Calculated properties

1. P_Ir substitutional defect at the coincidence-site interface of IrAl(110) and Ta-terminated WC-structured TaN(0001), 1.14 nm² of interface per solute atom, surface cell ratio 9:16, relative rotation 5.9°, residual TaN strain -0.4% / -4.2%: DFT (r2SCAN) (remark: not checked against measurements; an idealized interface, with no sites tried inside the TaN; the host has moments that may be an artifact; the conductor would break within itself first) free-surface segregation energy from a substitutional site in bulk IrAl (negative if bound) (solute on the TaN fracture surface) -4.44 eV